Calculated properties

| compound | symmetry | system | observed | theory | calculated band gap [eV] |
|---|---|---|---|---|---|
| Ga4Al2O7 | Cmc21 | - | - | DFT-HSE06 | 4.2 |
| Mg2Sc2Zr6C3N7 | P-3m1 | - | - | DFT-r2SCAN | 0.0 |
| Li6Nb2O7 | P-1 | - | - | DFT-HSE06 | 1.3 |
| LiBiO2 | Ibam, no. 72 | - | - | DFT-HSE06 | 3.4 |
| ZnGa2SnN4 | Pmn2_1, no. 31 | - | - | DFT-HSE06 | 2.1 |
| beta-Si3N4 | - | - | Si3N4 (amorphous): band gap = 5.0 eV (approximate value) | DFT-HSE06 | 5.8 |
| ordered CsGaTe1.5S0.5 | C2/c, no. 15 | - | - | DFT-HSE06 | 1.8 |
| UO2(ClO4)2 | P-1, no. 2 | - | - | DFT-HSE06 | 4.3 |
| HgIn2S4 | Fd-3m | - | band gap = 2.0 eV (spinel, 300 K, direct, optical) | DFT-HSE06 | 1.4 |
| Zr3Fe | Pnma, no. 62 | - | - | DFT-PBEsol | 0.0 |
| LaYAl2O6 | Pmn2_1, no. 31 | - | - | DFT-HSE06 | 6.2 |
| Hf3Ge2B4 | P-3m1, no. 164 | - | - | DFT-r2SCAN | 0.0 |
| FePt2Hg | P4/mmm, no. 123 | - | - | DFT-r2SCAN | 0.0 |
| Cu4Be | P21/m | no spin | - | DFT-r2SCAN | 0.0 |
| Li6Ba8Mg2NF23 | I4/mmm, no. 139 | - | - | DFT-HSE06 | 3.8 |
| UTe15O48 | R-3, no. 148 | - | - | r2SCANh | 2.8 |